formula  symmetry  case  functional  remark  result
gaseous ZnCl⁺  -  singlet, cation of: zinc monochloride  ωB97X-D3(BJ)  -  Zn partial atomic charge (Hirshfeld) 1.06 e; Cl partial atomic charge (Hirshfeld) -0.06 e
gaseous Ta(NtBu)(OH)  -  name: (tert-butylimido)(hydroxo)tantalum  r²SCAN-D4//ωB97X-D3(BJ)  not checked against measurements  vertical IE 6.56 eV; ionization energy (adiabatic) 6.44 eV; vertical electron affinity 0.68 eV; adiabatic electron affinity (AEA) 0.83 eV; vertical electron detachment energy of the anion 1.31 eV
AlN glass  -  reaction Al-N + NH3 → Al-NH2 + H-N of one molecule with one Al-N bond, lowest identified by screening such bonds  r²SCAN on r²SCAN+rVV10 geometries  the same calculation in r2SCAN+rVV10 missed its lab check on reaction energies; a learned potential made the glass; the search is unsure in glasses with a metal; the attacked bond doesn't fully break; includes a lasting rearrangement of the glass  Δ<sub>r</sub>E relative to the infinitely separated molecule and glass, negative if exoergic -0.52 eV
solid C3H9NOSi (SMILES CC(C)=NO[SiH3])  -  4 formula units per primitive cell of the P21/c molecular crystal  r²SCAN+rVV10//rev-vdW-DF2  the same calculation in rev-vdW-DF2 missed its lab check on differences between like compounds; melting and decomposition are ignored  log10 VP (Pa, -75 °C) -0.8; log10 VP (Pa, -25 °C) 2.5; log10 VP (Pa, 25 °C) 4.7; T<sub>sub</sub> at a vapor pressure of 1 Torr 240 K
Si_Al substitutional defect at the Σ7 (321)[-111] symmetric tilt GB in NiAl (CsCl type)  -  Al-site substitution, d = 0.6 Å from the GB plane, GB area per solute 0.92 nm²  r2SCAN  not checked against measurements  E<sub>seg</sub> relative to a substitutional site in bulk NiAl (negative if bound) -0.30 eV
diamond-cubic germanium  -  Cr<sub>i</sub>, lowest-energy state along the hop path  r2SCAN  this method missed its lab check  Ω<sub>rel</sub> for q = +1 with E<sub>F</sub> at the valence-band maximum 13.5 Å³; relaxation volume in charge state +1 with the Fermi level at the conduction band minimum 21.0 Å³
O adatom on freestanding monolayer 1T-SnSe<sub>2</sub>  -  -  r²SCAN+rVV10  the same atoms are lower as another defect; not checked against measurements  defect formation energy in the neutral charge state, with the chemical potential set by O<sub>2</sub> gas -0.72 eV
hydroxylated monoclinic HfO2(001), with 7.6 bridging OH per nm²  -  reaction O-H* + WF6 → O-WF5* + HF (first ligand exchange), 1.06 nm² cell  r²SCAN+rVV10  this method missed its lab check on barriers; a barrierless path may exist; includes a rearrangement after desorption; other bonds change too; the saddle may be that of another motion  effective activation barrier E<sub>eff</sub> (maximum height of any state above any preceding state, desorption included) 0.99 eV
Zn<sub>4</sub>Pd<sub>4</sub>La<sub>3</sub>  Immm  r²SCAN geometry, a < b < c setting  r²SCAN + Boltzmann transport with a constant mean free path  not checked against measurements  relative resistivity change in a transverse magnetic field (orbital effect, averaged over three axes, B times mean free path of 100 T nm) 3.6 %; relative resistivity change in a transverse magnetic field (orbital effect, averaged over three axes, B times mean free path of 1000 T nm) 79 %; orbital contribution to the longitudinal magnetoresistance at Bλ = 100 T nm, averaged over x, y and z 1.7 %; orbital contribution to the longitudinal magnetoresistance at Bλ = 1000 T nm, averaged over x, y and z 23 %
amorphous ternary oxide containing indium and gallium in a mole ratio of 1 to 1  -  O atom (bonded to 2 In and 1 Ga; 3.97 Å from the defect) at an O vacancy holding two H (charge +2; as one H on metal and a hydroxyl; the missing O was bonded to 2 In and 1 Ga; nearest metals Ga at 1.9 Å, In at 2.3 Å, In at 2.3 Å, Ga at 3.6 Å and In at 3.7 Å)  LAK on r²SCAN geometries  such values missed their lab check; a learned potential made the glass  C_Q (e²qQ/h) of ¹⁷O 4.29 MHz
gas-phase dissociative electron attachment e⁻ + Si(nPr)F3 → SiF3 + nPr⁻  -  -  r²SCAN-D4//ωB97X-D3(BJ)  not checked against measurements  thermochemical threshold E<sub>th</sub>(0 K) 4.07 eV
corundum (aluminum oxide)  -  Mg<sub>Al</sub>, lowest-energy structure taken separately for each charge  HSE06  not checked against measurements  ΔE<sub>form</sub> at ε<sub>vol</sub> = -1.5% (hydrostatic), q = -1, E<sub>F</sub> at VBM 111 meV; ΔE<sub>form</sub> at ε<sub>vol</sub> = +1.5% (hydrostatic), q = -1, E<sub>F</sub> at VBM -112 meV; change in defect formation energy at -2% biaxial strain in the (001) plane for charge state -1, with the Fermi level at the VBM 190 meV; change in defect formation energy at +2% biaxial strain in the (001) plane for charge state -1, with the Fermi level at the VBM -417 meV; formation enthalpy change of the defect in charge state -1 with uniaxial loading along [100] to -1% strain, preferred orientation, Fermi energy at the valence-band edge 32 meV; formation enthalpy change of the defect in charge state -1 with uniaxial loading along [100] to +1% strain, preferred orientation, Fermi energy at the valence-band edge -74 meV
SiH<sub>4</sub> on O-capped TiN(111), one full O layer on the next layer's N sites  -  molecular adsorption, coverage 1.08 nm⁻²  vdW-DF2  not checked against measurements; an idealized termination  E<sub>slab</sub>+ads − E<sub>slab</sub> − E<sub>ads</sub>,free -0.21 eV
amorphous phase of In-Ga-Zn-O with 10:1:1 cation stoichiometry  -  In atom (bonded to 5 O; 2.63 Å from the defect) at interstitial H (charge +1; as a hydroxyl; nearest metals Zn at 2.2 Å, In at 2.5 Å, In at 2.6 Å, In at 2.7 Å and In at 2.9 Å)  LAK on r²SCAN geometries  such values missed their lab check, which had only other elements; a learned potential made the glass  C_Q (e²qQ/h) of ¹¹⁵In -242 MHz
neutral K atom interacting with a neutral Kr atom in vacuum  -  lowest electronic state found, classical scattering, repulsive part of the potential, vs. center-of-mass energy  scalar-relativistic Hartree-Fock  not checked against measurements  diffusion cross section at 100 eV 4.69 Å²; diffusion cross section at 300 eV 2.58 Å²; diffusion cross section at 1000 eV 1.21 Å²; diffusion cross section at 3000 eV 0.578 Å²
elementary step *Al(CH<sub>3</sub>)<sub>3</sub>Cl + *MoO<sub>2</sub>Cl → *Al(CH<sub>3</sub>)<sub>2</sub>Cl + *MoO<sub>2</sub>(CH<sub>3</sub>)Cl on the Mo(321) surface  -  -  harmonic transition-state theory on optB88-vdW//rev-vdW-DF2  the same calculation in rev-vdW-DF2 missed its lab check on barriers; close to its periodic image, so may depend on the cell's size; the barrier may be far too high, as the path may not begin at the reactant's lowest pose; only an estimate, as no saddle converged  log₁₀(k<sub>1</sub>/s⁻¹), forward step, per site with θ = 1 for each adsorbed reactant, T = 200 °C 10.9; log₁₀(k<sub>1</sub>/s⁻¹), forward step, per site with θ = 1 for each adsorbed reactant, T = 300 °C 11.2; log₁₀(k<sub>1</sub>/s⁻¹), forward step, per site with θ = 1 for each adsorbed reactant, T = 400 °C 11.5; log₁₀(k_−1/s⁻¹), reverse step, per site with θ = 1 for each reacting adsorbate, T = 300 °C 5.4
InGaZnO<sub>4</sub> in the amorphous phase  -  O atom (bonded to 1 In, 1 Ga and 1 Zn; 3.65 Å from the defect) at an O vacancy holding one H (charge -1; as H on metal; the missing O was bonded to 2 In, 1 Ga and 1 Zn; nearest metals Zn at 1.6 Å, Ga at 2.2 Å, In at 2.4 Å, Ga at 3.1 Å and In at 3.3 Å)  r2SCAN  not checked against measurements; a learned potential made the glass; metals trap two of the electrons, and in HSE06 such forms are almost never as stable as charge +1; without the cell's charged background, about 0.2 eV higher per unit of positive charge; with the core hole its sign may differ  ΔE<sub>B</sub>(O 1s, initial state) with respect to the pristine-film O average -0.28 eV; defect-induced initial-state shift in the O 1s binding energy of the same atom -0.01 eV
V_O in a-In-Zn-O (In:Zn = 5:1)  -  21 electron-trapping sites sampled, Fermi level at the CBM  r2SCAN  a learned potential made the glass; not checked against measurements  proportion of sites with equilibrium charge state +2 90 %; proportion of sites with equilibrium charge state 0 10 %
wurtzite zinc oxide  -  N<sub>O</sub>–F<sub>O</sub> pair, charge +1, spin 1/2, about Cs symmetry, nucleus: N with 4 Zn at 1.91 to 2.04 Å, part of the defect and with the most spin  HSE06  -  isotropic ¹⁴N hfcc 19.5 MHz; nitrogen-14 anisotropic hyperfine parameter (A∥ − a)/2 31.6 MHz; ¹⁴N NQCC 5.48 MHz; asymmetry parameter η 0.04; net spin within the atom's Voronoi cell 0.685 electrons; site-projected net spin of s character (PAW sphere) 0.016 electrons
beta-silicon nitride  -  P<sub>Si</sub>–C<sub>Si</sub> pair, charge 0, spin 1/2, about C1 symmetry, nucleus: Si with 4 N at 1.73 to 1.77 Å, 3.0 Å from the atom with the most spin  PBEsol on HSE06 geometries  -  net spin within the atom's Voronoi cell 0.023 electrons
amorphous In-Ga-Zn oxide (In:Ga:Zn = 4:1:1)  -  O atom (bonded to 3 In and 1 Ga; 3.22 Å from the defect) at interstitial H (charge -1; as a hydroxyl; nearest metals Ga at 2.5 Å, Zn at 2.7 Å, In at 2.7 Å, Zn at 3.1 Å and In at 3.2 Å)  LAK on r²SCAN geometries  such values missed their lab check; a learned potential made the glass; it may ionize in a larger cell; metals trap two of the electrons, and in HSE06 such forms are almost never as stable as charge +1  C_Q (e²qQ/h) of ¹⁷O -2.54 MHz
neutral N atom interacting with a neutral Ba atom in vacuum  -  spin-polarized (unrestricted), lowest state found  scalar-relativistic r²SCAN  -  total spin squared ⟨S²⟩ at an interatomic distance of 0.2 Å 3.75; total spin squared ⟨S²⟩ at an interatomic distance of 0.25 Å 3.75; total spin squared ⟨S²⟩ at an interatomic distance of 0.3 Å 0.75; total spin squared ⟨S²⟩ at an interatomic distance of 0.35 Å 0.75; total spin squared ⟨S²⟩ at an interatomic distance of 0.4 Å 0.76; total spin squared ⟨S²⟩ at an interatomic distance of 0.45 Å 0.76
H-covered GaN(0001), with one Si atom in the nearest like top site that isn't bonded to the site  -  reaction H* + H* → H2(g) (recombinative desorption) at two neighbouring top atoms (Ga-H and Ga-H), H on 3 of every 4 surface atoms, 1.05 nm² slab cell  r²SCAN+rVV10  this method missed its lab check on barriers  activation barrier 2.11 eV; reverse activation barrier measured from the adsorbed final state 0.05 eV
aqueous cleavage of the Si-H bond of Si(OSiH3)3-H (a cluster model of silicon's native oxide) by HF with HCl  -  3 extra explicit H2O, [preassociated etchant] = 1 M, associative mechanism  r²SCAN-D4/SMD//B3LYP-D4  this method missed its lab check  reactant-complex free energy at 25 °C, referenced to the free reactants 34.9 kJ mol⁻¹; ΔG(separated reactants → TS1) for Si-F formation with 3 H transfers at 25 °C 72.8 kJ mol⁻¹; ΔG(INT) vs. separated reactants (adduct, 25 °C) 50.3 kJ mol⁻¹; ΔG<sub>TS2</sub> (Si-H breaking + H transfer, T = 25 °C, relative to the free reactants) 90.7 kJ mol⁻¹; ΔG of the product complex vs. separated reactants (25 °C) -70.1 kJ mol⁻¹